Computed values

Formula	Symmetry	System	Theory	Result
BaLaNiSbO₆	Cm	under 2 GPa pressure	r2SCAN meta-GGA	average volume per atom 13 Å3/atom
Ru₂As₃N	Pm	-	GGA-PBEsol	heat of formation 0.0 eV/atom